Bi2TeSeBr2 [P3m1]; r2SCAN+rVV10; theoretical E$_{g}$^dir (with SOC): 0.43 eV
Rb$_{2}$ThTeO$_{6}$ [#225]; r2SCAN; theoretical E$_{g}$^dir (with SOC): 3.78 eV
CaSnO$_{3}$ [#15]; r2SCAN; theoretical E$_{g}$^dir (with SOC): 3.18 eV
Pb3SnBr8 [R-3m]; r2SCAN+rVV10; theoretical E$_{g}$^dir (with SOC): 2.05 eV